DFT results

splitting of chemisorbed AlBr$_2$I into adsorbed AlBr$_2$ and an iodine adatom on Al-terminated Al$_3$Ta(110) / harmonic transition-state theory on rev-vdW-DF2 (remark: this method missed its lab check on barriers) / log10(k$_1$/s⁻¹), forward step, T = 200 °C: 8.5 / log10(k$_1$/s⁻¹), forward step, T = 300 °C: 9.2 / log10(k$_1$/s⁻¹), forward step, T = 400 °C: 9.7 / base-10 logarithm of the per-site reverse rate constant in s⁻¹ at 300 °C and unit coverages: 11.4 / log₁₀ of the surface reaction probability per collision from the gas phase at 300 °C: 0.0
Ru-Al compound RuAl in Pm$\bar{3}$m, N at a vacancy trap on the Al sublattice, N next to 1 Al and 4 Ru, one Ru atom moved from its own site to a site of Al / r²SCAN+rVV10 on rescaled r²SCAN geometries (remark: not checked against measurements; the lone vacancy reconstructs, with one Ru atom moved from its own site to a site of Al) / vacancy trapping energy of interstitial nitrogen neglecting zero-point energy (positive when trapping is favorable): 0.51 eV / vacancy trap binding energy for the nitrogen interstitial (attraction positive, r2SCAN ZPVE included): 0.51 eV